Calculations on orthorhombic Cd$_{2}$SSe [#26] with LAK yield a computed direct gap E$_{g}$,dir of 1.715 eV.
Calculations on orthorhombic TaNbO$_{5}$ [#26] (-0.75% (001) biaxial strain) with PBE0@PBE yield a computed direct gap E$_{g}$,dir of 5.353 eV.
Calculations on orthorhombic Zr$_{4}$O$_{7}$S [#25] with r²SCAN yield a computed direct gap E$_{g}$,dir of 2.134 eV.
Calculations on SnO2 [P6222] with RPBE yield a computed direct gap E$_{g}$,dir of 2.202 eV. Measurements on SnO2 (tetragonal, P42/mnm) find a band gap of 3.6 eV.